DFT results

| Formula | Space group | System | Theory | Remark | Result |
|---|---|---|---|---|---|
| Si-I | - | sulfur-bismuth pair (SSi–BiSi), lowest formation energy configuration for each q | HSE06 hybrid DFT | a charge isn't stable at this strain | strain-induced change in formation energy of the defect in charge state 0, most favourable orientation, (001) biaxial strain of +2% -285 meV |
| zinc-blende GaP | #216 | rhenium incorporated on the gallium sublattice (ReGa), lowest formation energy configuration for each q | HSE06 hybrid DFT | a doubtful electronic state; it may have changed its form; not checked against measurements | formation energy shift for q = +1 at EF = EV under +2% in-plane biaxial strain on (001), energetically preferred orientation 116 meV |